1. Cs<sub>2</sub>NaMnH<sub>6</sub> in P-3m1, No. 164, +3% biaxial strain in the (0001) plane, other dimensions held: MACE-MPA-0 (machine-learned potential) strain energy per atom 5.500 meV per atom, ⟨σ<sub>∥</sub>⟩ (tension positive) 1.405 GPa